At the HSE level, KPHSe3 [C2/m] shows a computed bandgap of 1.82 eV.
According to r²SCAN, La3Au2O [C2/c] has a density of states at the Fermi level with spin-orbit coupling of 0.69 per eV per atom.
According to r2SCAN+rVV10, C2H6ClN5O4 [P-1] has a N 2p orbital occupancy per atom of 3.6, a centre of gravity of the occupied N 2p states with respect to the top of the valence band of -5.84 eV, a Cl 3p orbital occupancy per atom of 1.4 and a centre of gravity of the occupied Cl 3p states with respect to the top of the valence band of -9.09 eV.
At the r2SCAN+rVV10 level, Ca6AuBi5 [Cmmm] shows a resistivity–mean free path product along the worst axis of 22.1 ×10⁻¹⁶ Ω m².
According to r²SCAN, Y4CuSe3 [Cmmm] has an average Bader charge of Y of 1.69 e, an average Bader charge of Cu of -2.05 e and an average Bader charge of Se of -1.57 e.
According to r2SCAN+rVV10, (S8)3(AsBr3) [R3m] has a Vzz at the As nucleus of -15.1 ×10²¹ V/m², an As-site field-gradient asymmetry parameter of 0.00, a magnitude of CQ(As) of 113 MHz, a frequency of the uppermost As NQR line of 56.7 MHz, a Vzz at the Br nucleus of 55.3 ×10²¹ V/m² and a Br-site field-gradient asymmetry parameter of 0.00.
According to r²SCAN, W9C4 [R32] has a ΔHf of 0.01 eV/atom.
At the r²SCAN level, YMg2CuAu4 [R-3m] shows a Vzz at the Cu nucleus of 0.39 ×10²¹ V/m², a Cu-site field-gradient asymmetry parameter of 0.00, a magnitude of CQ(Cu) of 2.07 MHz and a frequency of the uppermost Cu NQR line of 1.04 MHz.
At the r2SCAN+U+rVV10 level, Tl2TiCl5 [Pmmm] shows a magnetic moment per atom of 0.00 Bohr magnetons per atom.
When AgGaGe2Se6 (orthorhombic, Fdd2) is measured, the density is 4.9592 g/cm³ (X-ray density). At the r2SCAN+rVV10 level, AgGaGe2Se6 [Cc] shows a shear modulus of 14.2 GPa, an E of 36.6 GPa, a Poisson's coefficient ν of 0.29, a theoretical density of 5.02 g cm⁻³, an incompressibility K of 28.2 GPa and an elastic anisotropy index Aᵁ of 1.1.
According to r²SCAN, Fe8RuS8 [Fm-3m] has a largest on-site spin moment (sphere-integrated) of 2.93 μ_B and a total energy of the lowest non-AM ordering minus that of the lowest AM ordering of -39 meV per magnetic atom.
At the r²SCAN level, La5Sc3 [Cmmm] shows a C44 of 29.3 GPa, a C55 of 28.3 GPa and a C66 of 25.9 GPa.
At the r²SCAN level, Y4Rh2Cu [R-3m] shows a DOS at EF of 0.68 per eV per atom.
According to r²SCAN, La3Pd2CuIn3 [P-62m] (remark: metallic, and in good metals electrons carry most of the heat) has a κe (Wiedemann–Franz, 300 K) of 15 W/m·K, a Pugh's ratio B/G of 3.33, a longitudinal sound velocity of 3.58 km/s, a speed of sound (transverse waves) of 1.66 km/s, an average sound velocity of 1.87 km/s, a Debye temperature TD of 193 K and a κ_min of 0.46 W/m·K.
According to r²SCAN, Zr6VGa2 [P-62m] has a Zr 4d orbital occupancy per atom of 3.0, a centroid of the occupied Zr 4d PDOS (EF = 0) of -1.44 eV, a V 3d orbital occupancy per atom of 3.9, a centroid of the occupied V 3d PDOS (EF = 0) of -1.36 eV, a Ga 4s orbital occupancy per atom of 1.2 and a centroid of the occupied Ga 4s PDOS (EF = 0) of -6.45 eV.
At the r²SCAN level, Ag3SiF8 [C222] shows a computed energy gap Eg in the insulating spin channel of 2.66 eV.